amorphous TiB2, without spin, neighbours within 0.45 Å of the summed covalent radii
functional: r2SCAN meta-GGA
remark: a learned potential made the glass
mean number of B neighbours of B: 3.30
mean number of Ti neighbours of B: 5.21
mean number of B neighbours of Ti: 10.42
mean number of Ti neighbours of Ti: 7.38